Ga2NAs (space group P3m1)
functional: RPBE
density of states within about 0.2 eV of the Fermi level: 0.140 states/eV per atom